Relaxed structures from a DFT study of these cases:
- the reaction Hf(CH3COO)3* + Cl* + CH3COOH(g) → Hf(CH3COO)4* + HCl(g) at a top Hf atom (originally bonded to 4 O and 3 Cl) on chlorinated monoclinic HfO2(-111), with 9.2 Cl per nm²
- the reaction Hf(CH3COO)4* → Hf vacancy + Hf(CH3COO)4(g) at a top Hf atom (originally bonded to 4 O and 3 Cl) on chlorinated monoclinic HfO2(-111), with 9.2 Cl per nm²
- the reaction Hf* + 4 Cl* → Hf vacancy + HfCl4(g) at a top Hf atom (originally bonded to 4 O and 3 Cl) on chlorinated monoclinic HfO2(-111), with 9.2 Cl per nm²
- the reaction Hf* + 4 Cl* + 4 CH3COOH(g) → Hf vacancy + Hf(CH3COO)4(g) + 4 HCl(g) at a top Hf atom (originally bonded to 4 O and 3 Cl) on chlorinated monoclinic HfO2(-111), with 9.2 Cl per nm²
- a top Hf atom (originally bonded to 4 O and 3 Cl) carrying 3 CH3COO (the surface has 3 Cl fewer) on chlorinated monoclinic HfO2(-111), with 9.2 Cl per nm²
- a top Hf atom (originally bonded to 4 O and 3 Cl) carrying 4 CH3COO (the surface has 4 Cl fewer) on chlorinated monoclinic HfO2(-111), with 9.2 Cl per nm²

They can include metastable forms and reference structures, such as a clean host or a free molecule. Learned potentials proposed many of the starting structures, and made any amorphous part.

A slab (C8Cl20H12Hf36O68), relaxed in r2SCAN+rVV10 with the first 42 atoms held:
144
Lattice="11.8704 0 0 -4.9449 11.0328 0 0 0 30" pbc="T T F"
Cl 4.511 2.11 6
Cl -1.092 5.788 6.001
Cl 5.171 9.465 6
Cl -0.351 2.509 6.469
Cl 5.913 6.187 6.468
Cl 0.31 9.863 6.469
Cl 7.944 3.608 6.684
Cl 2.34 7.286 6.684
Cl -3.265 10.963 6.684
Cl 7.888 0.628 6.99
Cl 2.283 4.305 6.99
Cl -3.322 7.982 6.99
O 10.39 0.469 8.192
Hf 9.594 2.335 8.177
O 4.785 4.146 8.191
Hf 3.989 6.012 8.177
O -0.821 7.824 8.192
Hf -1.616 9.69 8.177
Hf 3.752 2.41 8.281
Hf -1.853 6.087 8.281
Hf 4.413 9.765 8.281
O 4.139 0.48 8.472
O -1.466 4.158 8.473
O 4.799 7.835 8.473
Hf 6.124 0.074 8.667
Hf 0.519 3.752 8.666
Hf 6.784 7.429 8.666
O 1.78 2.051 8.759
O 8.045 5.729 8.76
O 2.44 9.406 8.759
Hf 0.452 0.42 8.874
Hf 6.717 4.098 8.874
Hf 1.112 7.775 8.874
O 5.896 2.092 9.122
O 0.29 5.77 9.121
O 6.556 9.447 9.121
O -0.585 2.196 9.509
O 5.681 5.873 9.509
O 0.076 9.551 9.509
O 8.383 2.891 9.671
O 2.777 6.569 9.671
O -2.828 10.246 9.671
O 3.775 2.888 10.406
O -1.849 6.589 10.36
O 4.421 10.297 10.401
O 1.026 3.828 10.722
O 7.263 7.557 10.742
O 6.631 0.231 10.784
O 0.234 0.277 10.985
O 6.491 3.951 10.973
O 0.885 7.653 11.001
Hf 5.453 2.048 11.286
Hf -0.153 5.697 11.254
Hf 6.073 9.372 11.29
O 4.207 0.411 11.488
O -1.377 4.075 11.496
O 4.831 7.762 11.463
Hf -0.249 2.268 11.599
Hf 5.942 5.981 11.619
Hf 8.552 3.498 11.658
Hf 2.902 7.151 11.743
Hf 0.403 9.677 11.65
Hf -2.667 10.805 11.674
O 9.677 1.714 11.833
O 4.013 5.342 11.794
O -1.53 9.034 11.84
Hf -2.812 7.431 11.916
Hf 8.433 0.084 12.008
Hf 2.787 3.749 11.964
O 8.023 5.485 12.242
O 1.818 1.766 12.297
O 2.428 9.211 12.299
O 1.559 5.534 12.477
O -3.985 9.272 12.523
O 7.289 2.022 12.577
O -1.138 6.526 12.84
O 4.555 2.91 12.923
O 5.14 10.18 12.902
O -0.09 2.659 13.611
O 5.99 6.284 13.585
O 0.453 10.223 13.691
O 3.064 7.165 13.773
O -2.329 10.861 13.809
O 8.932 3.819 13.925
O -3.205 7.318 14.017
O 7.918 0.051 14.139
O 2.417 3.687 14.082
Hf 7.551 5.486 14.309
Hf 1.569 1.59 14.403
Hf 2.273 9.016 14.431
O 0.228 0.016 14.601
Hf 7.795 2.074 14.624
Hf 1.937 5.697 14.6
O 0.8 7.51 14.55
Hf -3.53 9.328 14.614
O 6.47 3.775 14.68
O 9.741 1.548 14.765
Hf -1.072 6.957 14.841
Hf 4.444 3.39 14.914
O -0.155 5.075 14.928
Hf 5.106 10.585 15
Hf -1.236 3.387 15.05
O -1.574 8.886 15.146
O 3.48 1.638 15.198
Hf -0.702 10.731 15.212
O 3.936 9.056 15.384
O 3.803 5.202 15.537
O 6.703 8.708 15.729
Cl 5.97 1.53 16.29
Cl 8.825 6.078 16.453
O 5.535 7.038 16.529
Cl 0.535 2.521 16.579
C 6.279 8.001 16.747
Cl 1.042 9.56 16.685
O 1.743 5.958 16.801
Cl 8.849 3.045 16.886
O -0.321 6.782 16.95
Cl -2.734 10.659 16.891
O 6.012 4.651 17.419
C 0.59 6.078 17.412
Cl 5.167 11.018 17.395
Hf 4.022 5.803 17.503
Cl 3.446 3.42 17.912
O 3.557 7.837 18.037
C 6.761 8.347 18.111
H 7.273 9.3 18.126
H 7.437 7.551 18.436
H -0.637 4.778 18.491
C 6.21 4.951 18.633
C 0.316 5.289 18.649
H 5.91 8.355 18.788
H 1.104 4.581 18.877
H 8.276 4.755 19.047
C 2.94 7.508 19.108
O 5.385 5.76 19.176
H 7.343 3.305 19.336
O 2.802 6.273 19.339
C 7.326 4.39 19.439
H 0.181 5.971 19.49
H 1.343 8.72 19.736
H 2.923 9.493 19.862
C 2.39 8.556 20.008
H 7.212 4.68 20.48
H 2.426 8.226 21.044

A slab (C8Cl20H12Hf36O68), relaxed in r2SCAN+rVV10 with the first 42 atoms held:
144
Lattice="11.8704 0 0 -4.9449 11.0328 0 0 0 30" pbc="T T F"
Cl 4.511 2.11 6
Cl -1.092 5.788 6.001
Cl 5.171 9.465 6
Cl -0.351 2.509 6.469
Cl 5.913 6.187 6.468
Cl 0.31 9.863 6.469
Cl 7.944 3.608 6.684
Cl 2.34 7.286 6.684
Cl -3.265 10.963 6.684
Cl 7.888 0.628 6.99
Cl 2.283 4.305 6.99
Cl -3.322 7.982 6.99
O 10.39 0.469 8.192
Hf 9.594 2.335 8.177
O 4.785 4.146 8.191
Hf 3.989 6.012 8.177
O -0.821 7.824 8.192
Hf -1.616 9.69 8.177
Hf 3.752 2.41 8.281
Hf -1.853 6.087 8.281
Hf 4.413 9.765 8.281
O 4.139 0.48 8.472
O -1.466 4.158 8.473
O 4.799 7.835 8.473
Hf 6.124 0.074 8.667
Hf 0.519 3.752 8.666
Hf 6.784 7.429 8.666
O 1.78 2.051 8.759
O 8.045 5.729 8.76
O 2.44 9.406 8.759
Hf 0.452 0.42 8.874
Hf 6.717 4.098 8.874
Hf 1.112 7.775 8.874
O 5.896 2.092 9.122
O 0.29 5.77 9.121
O 6.556 9.447 9.121
O -0.585 2.196 9.509
O 5.681 5.873 9.509
O 0.076 9.551 9.509
O 8.383 2.891 9.671
O 2.777 6.569 9.671
O -2.828 10.246 9.671
O 3.771 2.906 10.387
O -1.839 6.619 10.377
O 4.422 10.275 10.397
O 6.623 0.203 10.746
O 1.023 3.859 10.726
O 7.282 7.559 10.759
O 0.228 0.285 10.989
O 6.496 3.952 10.993
O 0.888 7.657 10.985
Hf 5.468 2.027 11.252
Hf -0.163 5.719 11.264
Hf 6.087 9.367 11.291
O 4.192 0.424 11.468
O -1.391 4.081 11.466
O 4.856 7.753 11.467
Hf -0.277 2.301 11.616
Hf 0.38 9.676 11.631
Hf 8.538 3.484 11.671
Hf 5.993 5.975 11.681
Hf 2.926 7.17 11.697
Hf -2.682 10.828 11.67
O 9.68 1.68 11.849
O 4.029 5.352 11.843
O -1.547 9.059 11.841
Hf 2.785 3.761 11.926
Hf 8.422 0.056 11.984
Hf -2.805 7.416 11.964
O 8.128 5.482 12.229
O 1.76 1.819 12.296
O 2.398 9.197 12.295
O 7.23 1.922 12.53
O 1.584 5.579 12.495
O -3.985 9.283 12.529
O 4.544 2.869 12.884
O -1.077 6.573 12.866
O 5.122 10.144 12.915
O 6.114 6.212 13.614
O -0.107 2.878 13.652
O 0.46 10.256 13.67
O 8.83 3.556 13.781
O 3.166 7.236 13.754
O -2.38 10.962 13.793
O 7.934 0.012 14.118
O 2.463 3.737 14.061
O -3.264 7.353 14.125
Hf 1.516 1.661 14.4
Hf 7.735 5.383 14.392
Hf 2.213 9.017 14.44
Hf 2.173 5.754 14.543
O 0.178 0.066 14.562
Hf 7.748 2.001 14.586
Hf -3.583 9.377 14.594
O 6.493 3.718 14.68
O 0.854 7.359 14.712
Hf 4.497 3.361 14.823
O 9.709 1.546 14.884
Hf -1.141 7.033 14.905
O -1.584 8.972 14.903
Hf 5.054 10.572 15.001
Hf -1.355 3.423 15.129
O -2.087 5.28 15.112
Hf -0.738 10.787 15.167
O 3.417 1.704 15.252
O 3.822 9.089 15.449
O 3.925 5.152 15.594
O 6.574 8.787 15.719
O 0.307 4.977 15.789
Cl 5.896 1.554 16.311
O 7.552 5.886 16.465
Cl 0.42 2.269 16.605
Cl 0.961 9.583 16.644
O 1.931 5.935 16.823
O 5.265 7.408 16.845
C 6.229 8.191 16.831
Cl 8.732 3.079 16.929
C 0.84 5.294 16.925
Cl -2.704 10.582 16.857
Cl -1.392 7.29 17.354
O 5.926 4.856 17.536
C 7.092 5.372 17.517
Cl 5.013 10.953 17.451
Hf 4.088 5.8 17.56
H 8.052 8.114 17.897
C 7.03 8.474 18.048
H -0.749 4.611 18.163
C 0.293 4.909 18.237
H 7.081 9.55 18.193
Cl 3.389 3.71 18.506
H 0.898 4.079 18.61
H 8.852 5.771 18.665
O 3.075 7.327 18.673
C 7.843 5.399 18.804
H 0.411 5.751 18.916
H 6.584 7.996 18.914
H 7.842 4.392 19.219
H 7.288 6.022 19.507
O 4.888 6.514 19.551
C 3.975 7.392 19.584
H 4.277 9.402 20.04
C 3.956 8.499 20.569
H 2.939 8.676 20.914
H 4.629 8.299 21.399

A slab (C8Cl20H12Hf36O68), relaxed in r2SCAN+rVV10 with the first 42 atoms held:
144
Lattice="11.8704 0 0 -4.9449 11.0328 0 0 0 30" pbc="T T F"
Cl 4.511 2.11 6
Cl -1.092 5.788 6.001
Cl 5.171 9.465 6
Cl -0.351 2.509 6.469
Cl 5.913 6.187 6.468
Cl 0.31 9.863 6.469
Cl 7.944 3.608 6.684
Cl 2.34 7.286 6.684
Cl -3.265 10.963 6.684
Cl 7.888 0.628 6.99
Cl 2.283 4.305 6.99
Cl -3.322 7.982 6.99
O 10.39 0.469 8.192
Hf 9.594 2.335 8.177
O 4.785 4.146 8.191
Hf 3.989 6.012 8.177
O -0.821 7.824 8.192
Hf -1.616 9.69 8.177
Hf 3.752 2.41 8.281
Hf -1.853 6.087 8.281
Hf 4.413 9.765 8.281
O 4.139 0.48 8.472
O -1.466 4.158 8.473
O 4.799 7.835 8.473
Hf 6.124 0.074 8.667
Hf 0.519 3.752 8.666
Hf 6.784 7.429 8.666
O 1.78 2.051 8.759
O 8.045 5.729 8.76
O 2.44 9.406 8.759
Hf 0.452 0.42 8.874
Hf 6.717 4.098 8.874
Hf 1.112 7.775 8.874
O 5.896 2.092 9.122
O 0.29 5.77 9.121
O 6.556 9.447 9.121
O -0.585 2.196 9.509
O 5.681 5.873 9.509
O 0.076 9.551 9.509
O 8.383 2.891 9.671
O 2.777 6.569 9.671
O -2.828 10.246 9.671
O 3.771 2.914 10.397
O -1.838 6.612 10.382
O 4.425 10.278 10.389
O 6.62 0.211 10.747
O 1.028 3.859 10.73
O 7.286 7.551 10.755
O 0.232 0.287 10.991
O 6.498 3.959 10.994
O 0.885 7.652 10.986
Hf 5.458 2.037 11.272
Hf -0.158 5.713 11.262
Hf 6.09 9.367 11.285
O 4.191 0.423 11.469
O -1.391 4.082 11.463
O 4.862 7.753 11.458
Hf -0.273 2.305 11.615
Hf 0.381 9.674 11.623
Hf 8.537 3.49 11.671
Hf 5.997 5.975 11.688
Hf 2.932 7.18 11.683
Hf -2.678 10.821 11.666
O -1.546 9.048 11.838
O 9.681 1.689 11.851
Hf 2.804 3.757 11.949
O 4.032 5.36 11.853
Hf 8.422 0.063 11.971
Hf -2.806 7.401 11.966
O 8.127 5.479 12.248
O 1.766 1.82 12.299
O 2.401 9.207 12.271
O 7.229 1.936 12.528
O 1.592 5.574 12.494
O -3.985 9.264 12.518
O 4.545 2.878 12.915
O -1.081 6.553 12.875
O 5.123 10.146 12.9
O -0.104 2.895 13.649
O 6.136 6.227 13.622
O 3.154 7.269 13.727
O 0.463 10.234 13.663
O 8.81 3.577 13.794
O -2.377 10.93 13.774
O 7.935 0.015 14.095
O 2.461 3.739 14.108
O -3.265 7.339 14.153
Hf 1.521 1.65 14.388
Hf 7.725 5.376 14.429
Hf 2.219 9.027 14.424
O 0.184 0.079 14.522
Hf 2.168 5.776 14.513
Hf 7.735 2.003 14.575
Hf -3.572 9.38 14.568
O 6.46 3.722 14.74
O 0.847 7.354 14.696
O 9.704 1.554 14.851
Hf 4.457 3.37 14.91
Hf -1.143 7.021 14.906
O -1.586 8.951 14.917
Hf 5.059 10.584 14.982
Hf -1.357 3.41 15.128
O 3.43 1.644 15.183
O -2.085 5.273 15.165
Hf -0.731 10.762 15.158
O 3.828 9.103 15.434
O 3.984 5.298 15.474
O 6.598 8.869 15.696
O 0.353 4.958 15.812
Cl 5.944 1.438 16.266
O 7.467 5.777 16.544
Cl 0.403 2.239 16.594
O 5.313 7.377 16.628
Cl 0.965 9.522 16.646
C 6.225 8.199 16.748
O 1.953 5.976 16.836
Cl 8.706 3.038 16.923
C 0.896 5.271 16.934
Cl -2.709 10.567 16.86
Hf 4.121 5.879 17.42
Cl -1.321 7.258 17.384
Cl 5.018 10.976 17.42
Cl 3.73 3.398 17.598
C 7.175 5.479 17.724
H 7.975 8.109 17.932
C 6.937 8.442 18.029
O 5.959 5.288 18.086
H -0.575 4.382 18.197
H 6.955 9.512 18.221
C 0.419 4.814 18.255
H 9.187 5.451 18.444
O 3.485 7.671 18.447
H 1.132 4.07 18.62
C 8.176 5.385 18.824
H 6.435 7.926 18.843
H 0.429 5.66 18.938
H 8.006 4.456 19.365
O 3.186 5.755 19.426
C 3.005 7.015 19.429
H 7.995 6.207 19.52
H 1.317 8.098 20.032
C 2.232 7.71 20.488
H 2.794 8.574 20.841
H 1.991 7.037 21.306

A slab (C8Cl20H12Hf36O68), relaxed in r2SCAN+rVV10 with the first 42 atoms held:
144
Lattice="11.8704 0 0 -4.9449 11.0328 0 0 0 30" pbc="T T F"
Cl 4.511 2.11 6
Cl -1.092 5.788 6.001
Cl 5.171 9.465 6
Cl -0.351 2.509 6.469
Cl 5.913 6.187 6.468
Cl 0.31 9.863 6.469
Cl 7.944 3.608 6.684
Cl 2.34 7.286 6.684
Cl -3.265 10.963 6.684
Cl 7.888 0.628 6.99
Cl 2.283 4.305 6.99
Cl -3.322 7.982 6.99
O 10.39 0.469 8.192
Hf 9.594 2.335 8.177
O 4.785 4.146 8.191
Hf 3.989 6.012 8.177
O -0.821 7.824 8.192
Hf -1.616 9.69 8.177
Hf 3.752 2.41 8.281
Hf -1.853 6.087 8.281
Hf 4.413 9.765 8.281
O 4.139 0.48 8.472
O -1.466 4.158 8.473
O 4.799 7.835 8.473
Hf 6.124 0.074 8.667
Hf 0.519 3.752 8.666
Hf 6.784 7.429 8.666
O 1.78 2.051 8.759
O 8.045 5.729 8.76
O 2.44 9.406 8.759
Hf 0.452 0.42 8.874
Hf 6.717 4.098 8.874
Hf 1.112 7.775 8.874
O 5.896 2.092 9.122
O 0.29 5.77 9.121
O 6.556 9.447 9.121
O -0.585 2.196 9.509
O 5.681 5.873 9.509
O 0.076 9.551 9.509
O 8.383 2.891 9.671
O 2.777 6.569 9.671
O -2.828 10.246 9.671
O 3.772 2.887 10.408
O -1.846 6.585 10.36
O 4.422 10.298 10.402
O 1.026 3.828 10.727
O 7.264 7.554 10.74
O 6.633 0.236 10.787
O 0.234 0.279 10.986
O 6.491 3.95 10.97
O 0.883 7.651 11.001
Hf 5.451 2.051 11.29
Hf -0.151 5.695 11.256
Hf 6.072 9.371 11.29
O 4.207 0.411 11.493
O -1.376 4.072 11.5
O 4.832 7.761 11.461
Hf -0.249 2.269 11.606
Hf 5.942 5.977 11.614
Hf 0.404 9.675 11.647
Hf 8.553 3.495 11.655
Hf 2.903 7.156 11.741
Hf -2.667 10.806 11.672
O 9.675 1.712 11.842
O 4.009 5.346 11.791
O -1.531 9.031 11.835
Hf -2.811 7.429 11.911
Hf 8.432 0.082 12.01
Hf 2.792 3.749 11.97
O 8.029 5.479 12.236
O 1.816 1.767 12.304
O 2.427 9.213 12.294
O 1.562 5.536 12.481
O -3.986 9.268 12.514
O 7.282 2.037 12.593
O -1.141 6.522 12.842
O 4.566 2.924 12.92
O 5.137 10.169 12.909
O -0.101 2.653 13.625
O 5.991 6.269 13.577
O 0.455 10.206 13.69
O 3.059 7.185 13.772
O -2.333 10.844 13.798
O 8.926 3.819 13.939
O -3.212 7.315 14.011
O 7.928 0.05 14.131
O 2.41 3.685 14.091
Hf 7.56 5.487 14.302
Hf 1.567 1.58 14.407
Hf 2.266 9.02 14.435
O 0.223 0.02 14.59
Hf 7.793 2.078 14.634
Hf 1.932 5.705 14.595
O 0.792 7.506 14.55
Hf -3.534 9.329 14.598
O 9.733 1.55 14.799
O 6.46 3.804 14.789
Hf -1.077 6.947 14.846
Hf 4.423 3.391 14.927
O -0.153 5.07 14.929
Hf 5.099 10.583 15.009
O 3.5 1.609 15.144
Hf -1.237 3.385 15.073
O -1.586 8.874 15.153
Hf -0.7 10.711 15.209
O 3.904 9.075 15.439
O 3.814 5.243 15.486
O 6.681 8.724 15.694
Cl 6.011 1.445 16.268
O 5.509 7.034 16.41
Cl 8.793 6.088 16.461
Cl 0.561 2.558 16.596
C 6.273 7.976 16.683
Cl 1.017 9.509 16.695
O 1.787 6.001 16.829
Cl 8.824 3.063 16.917
O -0.314 6.748 16.942
Cl -2.749 10.686 16.869
Cl 10.197 0.004 17.39
Hf 4.078 5.83 17.445
C 0.638 6.136 17.447
Cl 3.716 3.336 17.599
C 6.741 8.27 18.055
H 7.487 9.055 18.063
O 5.727 5.37 18.436
O 3.661 7.713 18.376
H 7.106 7.35 18.51
H 5.873 8.59 18.632
H -0.587 5.094 18.79
C 0.432 5.481 18.772
H 1.158 4.699 18.966
H 7.545 3.651 19.293
O 3.17 5.883 19.44
C 3.327 7.143 19.475
H 5.942 3.037 19.628
H 0.508 6.232 19.562
C 6.099 5.151 19.705
C 6.673 3.789 19.933
H 3.03 8.972 20.513
O 5.983 6.009 20.551
C 3.189 7.919 20.728
H 6.942 3.659 20.978
H 2.395 7.507 21.348
H 4.131 7.795 21.271

A slab (C8Cl20H12Hf36O68), relaxed in r2SCAN+rVV10 with the first 42 atoms held:
144
Lattice="11.8704 0 0 -4.9449 11.0328 0 0 0 30" pbc="T T F"
Cl 4.511 2.11 6
Cl -1.092 5.788 6.001
Cl 5.171 9.465 6
Cl -0.351 2.509 6.469
Cl 5.913 6.187 6.468
Cl 0.31 9.863 6.469
Cl 7.944 3.608 6.684
Cl 2.34 7.286 6.684
Cl -3.265 10.963 6.684
Cl 7.888 0.628 6.99
Cl 2.283 4.305 6.99
Cl -3.322 7.982 6.99
O 10.39 0.469 8.192
Hf 9.594 2.335 8.177
O 4.785 4.146 8.191
Hf 3.989 6.012 8.177
O -0.821 7.824 8.192
Hf -1.616 9.69 8.177
Hf 3.752 2.41 8.281
Hf -1.853 6.087 8.281
Hf 4.413 9.765 8.281
O 4.139 0.48 8.472
O -1.466 4.158 8.473
O 4.799 7.835 8.473
Hf 6.124 0.074 8.667
Hf 0.519 3.752 8.666
Hf 6.784 7.429 8.666
O 1.78 2.051 8.759
O 8.045 5.729 8.76
O 2.44 9.406 8.759
Hf 0.452 0.42 8.874
Hf 6.717 4.098 8.874
Hf 1.112 7.775 8.874
O 5.896 2.092 9.122
O 0.29 5.77 9.121
O 6.556 9.447 9.121
O -0.585 2.196 9.509
O 5.681 5.873 9.509
O 0.076 9.551 9.509
O 8.383 2.891 9.671
O 2.777 6.569 9.671
O -2.828 10.246 9.671
O 3.769 2.921 10.386
O -1.882 6.585 10.401
O 4.448 10.288 10.402
O 6.634 0.197 10.736
O 1.003 3.852 10.732
O 7.278 7.54 10.754
O 0.245 0.296 11.006
O 6.509 3.967 10.974
O 0.873 7.639 10.99
Hf 5.464 2.018 11.255
Hf -0.184 5.699 11.275
Hf 6.105 9.376 11.295
O 4.859 7.762 11.448
O 4.206 0.413 11.474
O -1.425 4.086 11.515
Hf -0.258 2.319 11.641
Hf 5.974 5.971 11.557
Hf 0.387 9.651 11.607
Hf 8.521 3.467 11.745
Hf 2.908 7.16 11.697
Hf -2.672 10.831 11.666
O 4.057 5.374 11.777
O -1.564 9.044 11.8
O 9.681 1.686 11.864
Hf 8.414 0.074 11.967
Hf 2.835 3.768 11.98
Hf -2.793 7.419 12.009
O 2.448 9.197 12.238
O 1.815 1.853 12.313
O 7.91 5.511 12.406
O 7.25 1.918 12.526
O 1.576 5.553 12.453
O -3.976 9.269 12.54
O 4.579 2.893 12.837
O -1.133 6.552 12.897
O 5.156 10.144 12.94
O 0.49 10.064 13.591
O -0.116 2.77 13.651
O 3.026 7.24 13.735
O -2.361 10.932 13.759
O 8.855 3.576 13.871
Cl 5.631 6.528 14.045
O 3.097 10.986 14.107
O 2.733 3.914 14.182
O 8.56 7.362 14.184
Hf 1.466 1.644 14.406
Hf 2.187 9.002 14.365
O 0.193 0.071 14.573
Hf 7.792 5.349 14.567
Hf 1.871 5.743 14.575
Hf -3.454 9.365 14.616
Hf 7.658 1.936 14.688
O 0.84 7.562 14.835
Hf 4.607 3.095 14.9
O 6.571 3.732 14.852
O -1.508 8.94 14.914
Hf 5.097 10.699 14.943
O 5.702 1.344 14.95
O 0.061 5.109 14.997
Hf -1.115 6.95 15.012
O 9.729 1.606 15.08
Hf -0.67 10.87 15.069
Hf -1.307 3.578 15.221
O 3.295 1.642 15.292
O -2.32 5.358 15.425
O 3.833 8.989 15.6
O 0.983 9.929 16.214
Cl 6.624 9.027 16.383
O 2.512 5.908 16.52
O 7.137 5.857 16.518
Cl 0.662 2.503 16.573
O 7.702 1.297 16.759
Cl -2.549 10.539 16.876
O 4.451 10.928 17.102
Cl 4.594 3.635 17.284
O 5.257 6.756 17.256
C 8.535 0.75 17.531
Cl 9.725 3.522 17.537
C 6.358 6.136 17.455
Cl -0.926 7.247 17.451
Hf 4.16 8.459 17.513
C 1.264 9.945 17.47
C 2.367 6.035 17.781
O 2.287 9.38 17.913
H 5.011 0.592 18.027
H 0.592 4.944 18.119
O 2.916 7.001 18.374
C 0.365 10.649 18.419
H 2.087 4.089 18.499
H -0.534 10.041 18.541
C 1.582 5.055 18.562
H 7.377 4.908 18.846
C 6.765 5.807 18.848
C 8.474 1.019 18.995
H 7.778 1.827 19.201
H 7.388 6.635 19.204
H 9.472 1.272 19.348
H 0.854 10.765 19.381
H 8.177 0.106 19.513
H 5.9 5.719 19.499
Cl 5.23 9.071 19.539
H 1.498 5.379 19.595

A slab (C8Cl20H12Hf36O68), relaxed in r2SCAN+rVV10 with the first 42 atoms held:
144
Lattice="11.8704 0 0 -4.9449 11.0328 0 0 0 30" pbc="T T F"
Cl 4.511 2.11 6
Cl -1.092 5.788 6.001
Cl 5.171 9.465 6
Cl -0.351 2.509 6.469
Cl 5.913 6.187 6.468
Cl 0.31 9.863 6.469
Cl 7.944 3.608 6.684
Cl 2.34 7.286 6.684
Cl -3.265 10.963 6.684
Cl 7.888 0.628 6.99
Cl 2.283 4.305 6.99
Cl -3.322 7.982 6.99
O 10.39 0.469 8.192
Hf 9.594 2.335 8.177
O 4.785 4.146 8.191
Hf 3.989 6.012 8.177
O -0.821 7.824 8.192
Hf -1.616 9.69 8.177
Hf 3.752 2.41 8.281
Hf -1.853 6.087 8.281
Hf 4.413 9.765 8.281
O 4.139 0.48 8.472
O -1.466 4.158 8.473
O 4.799 7.835 8.473
Hf 6.124 0.074 8.667
Hf 0.519 3.752 8.666
Hf 6.784 7.429 8.666
O 1.78 2.051 8.759
O 8.045 5.729 8.76
O 2.44 9.406 8.759
Hf 0.452 0.42 8.874
Hf 6.717 4.098 8.874
Hf 1.112 7.775 8.874
O 5.896 2.092 9.122
O 0.29 5.77 9.121
O 6.556 9.447 9.121
O -0.585 2.196 9.509
O 5.681 5.873 9.509
O 0.076 9.551 9.509
O 8.383 2.891 9.671
O 2.777 6.569 9.671
O -2.828 10.246 9.671
O 3.771 2.922 10.377
O -1.879 6.597 10.393
O 4.445 10.285 10.411
O 6.638 0.187 10.748
O 1.004 3.845 10.73
O 7.275 7.552 10.75
O 0.242 0.287 11.003
O 6.499 3.968 10.974
O 0.885 7.651 10.992
Hf 5.459 2.008 11.252
Hf -0.19 5.706 11.266
Hf 6.105 9.372 11.295
O 4.841 7.764 11.411
O 4.209 0.399 11.458
O -1.426 4.093 11.488
Hf -0.27 2.307 11.621
Hf 5.977 5.975 11.557
Hf 0.397 9.65 11.637
Hf 8.517 3.49 11.706
Hf 2.912 7.175 11.718
Hf -2.666 10.828 11.673
O 9.668 1.694 11.841
O 4.063 5.369 11.826
O -1.553 9.048 11.824
Hf 8.42 0.059 11.988
Hf 2.831 3.757 11.962
Hf -2.791 7.415 12.009
O 1.79 1.843 12.319
O 2.444 9.191 12.295
O 7.916 5.54 12.385
O 1.587 5.566 12.421
O 7.249 1.928 12.5
O -3.962 9.268 12.547
O 4.521 2.804 12.839
O -1.121 6.564 12.883
O 5.159 10.129 12.948
O -0.133 2.792 13.622
O 0.498 10.078 13.646
O 8.841 3.644 13.805
O 3.017 7.252 13.804
O -2.316 10.971 13.771
Cl 5.7 6.688 13.972
O 2.677 3.873 14.145
O 3.059 10.994 14.134
O -3.226 7.339 14.196
Hf 1.482 1.68 14.408
Hf 1.792 5.736 14.509
Hf 2.193 9.018 14.479
O 0.234 0.109 14.578
Hf 7.634 1.999 14.594
O 6.466 3.811 14.566
Hf 7.766 5.377 14.586
Hf -3.42 9.387 14.606
O -0.041 5.104 14.848
O 9.704 1.586 14.858
Hf 4.571 3.122 14.9
O 0.823 7.541 14.92
Hf -1.162 6.929 15.04
O -1.484 8.955 14.984
Hf 5.12 10.687 14.959
O 5.74 1.393 15.084
Hf -1.375 3.538 15.095
Hf -0.659 10.88 15.128
O 3.28 1.654 15.36
O -2.365 5.291 15.549
O 3.792 9.187 15.813
Cl 6.666 8.802 16.131
O 1.01 9.98 16.309
O 2.288 5.261 16.471
O 6.952 5.836 16.485
Cl 0.465 2.646 16.594
Cl 8.326 2.875 16.902
Cl -2.597 10.557 16.921
O 10.371 0.337 16.996
Cl 4.7 3.653 17.273
O 5.132 6.785 17.319
C 2.116 5.935 17.522
C 6.239 6.149 17.462
Cl -1.056 7.165 17.484
O 2.302 7.191 17.485
C 1.351 10.276 17.525
H 5.081 1.005 17.733
Hf 3.937 8.385 17.768
O 2.382 9.827 18.059
C 5.579 10.976 18.172
C 5.412 0.14 18.316
O 5.201 9.821 18.55
H -0.418 10.601 18.606
H 0.583 5.214 18.714
H 2.075 4.254 18.795
H 7.363 4.984 18.825
C 1.675 5.265 18.764
C 6.731 5.868 18.836
H 0.384 0.81 18.986
H 10.838 1.849 19.052
H 7.347 6.725 19.132
H 5.932 0.482 19.206
C 11.179 0.823 19.18
H 5.907 5.783 19.539
H 1.959 5.85 19.635
Cl 3.814 7.719 20.101
H 10.987 0.46 20.186
